Calculations on an isolated slab with 5 metal-atom layers built from bulk P21/c Hf0.5Zr0.5O2 in the (111) orientation (Hf and Zr occupying alternate planes, 2×1 surface unit cell, adsorbate-free) with one-shot HSE06 on r2SCAN+rVV10 orbitals and geometries (remark: not checked against measurements; the k-mesh can miss a band edge) yield an electron affinity (EA) based on the bulk conduction band edge, averaged over the top and bottom surfaces of 2.56 eV.

With HSE06 on r2SCAN+rVV10 geometries, we obtain for a free-standing (112) film of 8 cation layers cut from tetragonal (P42/nmc) HfO2 (indexed on a 3.6 × 3.6 × 5.2 Å cell, with 1 × (O replaced by 2 F) on each face per 36 Å² cell) (remark: not checked against measurements; it may have no barrier to the lower form; only metastable; the k-mesh can miss a band edge) an electron affinity (EA) based on the bulk conduction band edge, averaged over the top and bottom surfaces of 3.69 eV.

With one-shot HSE06 on r2SCAN+rVV10 orbitals and geometries, we obtain for a free-standing (101) slab of tetragonal (P42/nmc) ZrO2 with 4 cation layers (indices based on a 3.6 × 3.6 × 5.2 Å unit cell, bare surfaces) (remark: not checked against measurements; the k-mesh can miss a band edge) an electron affinity (EA) based on the bulk conduction band edge, averaged over the top and bottom surfaces of 2.52 eV.